Computed values

## (110)-oriented tetragonal Sc-Rh-In compound Sc<sub>4</sub>Rh<sub>5</sub>In surface (#123), slab thickness = 9.1 Å
HISS results
remark: doubtful: it includes the strain energy of another functional's geometry
surface energy: 1.80 J/m²

## orthorhombic niobium vanadium silicide (NbVSi) (#62), (001)-oriented surface, slab thickness = 11.8 Å
HSEsol results
remark: doubtful: it includes the strain energy of another functional's geometry
surface energy: 3.27 J/m²

## PtPd2Te6 (R-3), (10-11) surface, 11.3 Å film
DFT-LDA results
remark: doubtful: it includes the strain energy of another functional's geometry
surface energy: 0.77 J/m²

## (001)-oriented orthorhombic V-Ir-Al compound VIr<sub>2</sub>Al<sub>8</sub> surface (#71), slab thickness = 16.6 Å
HSE06 hybrid DFT results
remark: doubtful: it includes the strain energy of another functional's geometry
surface energy: 2.22 J/m²

## (001)-oriented monoclinic SrGeN<sub>2</sub> surface (#14), slab thickness = 7.9 Å
DFT-LDA results
remark: doubtful: it includes the strain energy of another functional's geometry
surface energy: 1.32 J/m²

## rhombohedral tantalum titanium silicide (TaTiSi<sub>2</sub>) (#166), (11-20)-oriented surface, slab thickness = 5.4 Å
BLYP results
remark: doubtful: it includes the strain energy of another functional's geometry
surface energy: 1.44 J/m²

## (100)-oriented tetragonal Ti-Al compound Ti<sub>3</sub>Al surface (#139), slab thickness = 3.9 Å
DFT (PBEsol) results
surface energy: 1.89 J/m²

## (100)-oriented orthorhombic Y-Pd compound Y<sub>3</sub>Pd surface (#62), slab thickness = 10.4 Å
mBEEF results
remark: doubtful: it includes the strain energy of another functional's geometry
surface energy: 1.11 J/m²